Computed values

Crystal  Space group  Case  Theory  Remark  Result
amorphous oxide of In and Ga in the atomic ratio 1:2  -  Ga atom (bonded to 4 O; 3.15 Å from the defect) at interstitial H (charge -1; as H on metal; nearest metals Ga at 1.5 Å, In at 3.0 Å, In at 3.0 Å, Ga at 3.1 Å and Ga at 3.2 Å)  r²SCAN  such values missed their lab check; a learned potential made the glass; usually not the lowest form at this charge  ⁷¹Ga quadrupolar coupling constant C_Q -10.9 MHz; electric field gradient asymmetry parameter 0.63
monoclinic ZrO₂  P2₁/c, #14  Cl at the O position (Cl_{O}), charge +2, spin 1/2, on the O site with 3 Zr at a mean 2.09 Å, about C1 symmetry, nucleus: Zr with 6 O at 2.02 to 2.33 Å and 1 Cl at 2.45 Å, 2.33 Å from the atom with the most spin  HSE  this charge is never the stable one; the isotropic part is numerically unsure by about 3 MHz; the isotropic part lacks core polarization  smallest-magnitude principal value of the ⁹¹Zr hyperfine tensor 4.91 MHz; ⁹¹Zr principal hyperfine coupling constant of intermediate magnitude 6.75 MHz; largest-magnitude principal value of the ⁹¹Zr hyperfine tensor 8.10 MHz
hydrogenated amorphous silicon carbonitride (SiCN:H) with 39% H (modelled as Si36N22C28H54)  -  reaction Si-CH3 + H2 → Si-H + CH4 of one molecule with one Si-CH3 bond, at one 1.86 Å bond picked for a low transition state, with the attacked Si bonded to 3 N and 1 C, and the leaving C to 3 H and 1 Si at angles of 109°, 112° and 113° to the bond, before the molecule comes  r2SCAN+rVV10  the glass is a bond-switching model  Bader charge on the attacked Si atom 3.03 e; Bader charge q(C) of the leaving atom -0.72 e
amorphous In-Ga-Zn oxide (In:Ga:Zn = 1:4:1)  -  Ga atom (with a share of the trapped electrons; neighbours O at 1.86, 1.91 and 1.97 Å; nearest metal Ga at 2.44 Å; 1.61 Å from the defect) at an O vacancy holding one H (charge -1; as H on metal; the missing O was bonded to 3 Ga; nearest metals Ga at 1.5 Å, Ga at 1.6 Å, Ga at 2.1 Å, Ga at 2.7 Å and Ga at 3.4 Å)  r²SCAN  such values missed their lab check; a learned potential made the glass; metals trap two of the electrons, and in HSE06 such forms are almost never as stable as charge +1  ⁷¹Ga quadrupolar coupling constant C_Q -27.6 MHz; electric field gradient asymmetry parameter 0.77
β-Ga₂O₃  C2/m, #12  Ga vacancy (V_{Ga}), charge +2, spin 3/2, on the Ga site with 4 O at a mean 1.84 Å, about C1 symmetry, nucleus: Ga with 4 O at 1.83 to 1.87 Å, 6.17 Å from the atom with the most spin, mean of 2 alike  DD-PBE0 on HSE06 geometries  a lower, rearranged state exists; the state is in doubt; the ground state is unsure; the isotropic part lacks core polarization  ⁶⁹Ga isotropic hyperfine coupling -15.9 MHz; ⁶⁹Ga anisotropic hyperfine parameter b (A∥ = a + 2b) 0.34 MHz
RuAl  Pm3̄m, #221  substitutional Ti on the Ru sublattice at an anti-phase boundary on (112), R = 1/2[111̄], after in-plane sliding away from the ideal structure  r²SCAN  not checked against measurements  ΔE_seg (site adjacent to the fault plane, nearest position, negative = segregation favored) -1.102 eV
second transition state in the aqueous cleavage of the Si-N bond of Si(NHSiH3)(OH)2-NHSiH3 (a cluster model of silicon nitride) by water  -  3 further explicit waters, in pure water, associative path; at this point: H transfer  B3LYP-D4/C-PCM  -  d(Si–N) for the bond to the leaving group 1.807 Å; imaginary frequency magnitude 220 1/cm
gas-phase ion-pair dissociation e⁻ + GaCl(NH₂)₂ → Ga(NH₂)₂⁺ + Cl⁻ + e⁻  -  -  PBE0-D3(BJ)//ωB97X-D3(BJ)  not checked against measurements  thermodynamic threshold energy at 0 K 7.61 eV
adsorbed TiCl₄ on N/Ti-terminated TiN(100)  -  -  rev-vdW-DF2  -  shortest Ti-N distance (adsorbate Ti, surface N) 1.95 Å; shortest adsorbate-surface Ti-Ti bond length 3.01 Å; shortest Cl-Ti distance (adsorbate Cl, surface Ti) 2.51 Å; Ti-Cl bond length of the adsorbed species 2.38 Å
Ru substituting for one Si atom at a depth of 6.1 Å in Si-terminated CoSi₂(111)  -  -  RPBE on rescaled rev-vdW-DF2 geometries  the same calculation in rev-vdW-DF2 missed its lab check on pure metals; the thin clean slab is slightly more stable with its upper planes slid  ΔE_sub (Ru from Ru(s), Si to Si(s)) 0.32 eV
B-Ta₂O₅  -  Ti in an interstitial position (Tiᵢ)  HSE  this charge state isn't settled  d_min(Ti–O), q = -2 2.03 Å
one W atom on defect-free freestanding single-layer 1H-MoS₂  -  -  RPBE on r2SCAN+rVV10 geometries  the same calculation in r2SCAN+rVV10 missed its lab check  penetration transition-state energy vs. free atom 0.28 eV